Simulation summary

We ran r2SCAN on BPd5 (space group Cmcm, no. 63) and found that its total magnetic moment per atom is 0.00 μB per atom.

We ran PBE on the Os3Pa(221) surface (space group Pm-3m, no. 221) and found that its surface energy γ is 1.92 J m-2.